Compound	System	Method	Remark	Arrhenius activation energy of the gaseous product's desorption step, 250 °C [eV]	lg(k_des/s⁻¹) for gaseous product desorption, T = 250 °C
a-Al₂O₃ with a surface OH coverage of 7.2 per nm²	reaction O-H* + InCp → O-In* + CpH (InCp = (cyclopentadienyl)indium), supercell area 1.11 nm², p_gas = 10 Pa	transition-state theory on ωB97M-V//r2SCAN+rVV10	not checked against measurements; one patch of a glass that a learned potential made; the slab has a lower form	0.41	12.3